Calculated properties

| formula | space group | system | theory | result |
|---|---|---|---|---|
| ordered WSe1.5Te0.5 | P2/m | two-dimensional structure, 2-layer-thick film | r2SCAN+D3(BJ)-ATM | calculated smallest direct gap 1.469 eV |
| Co3NiAl4 | P4/mmm | neutral O interstitial, 32-atom cell | r2SCAN+rVV10 | density of states within about 0.4 eV of the Fermi level 0.358 states/eV per atom; spin polarisation near the Fermi level 13.00 %; net spin moment of the cell 3.951 μB; largest spin moment on one atom 0.711 μB |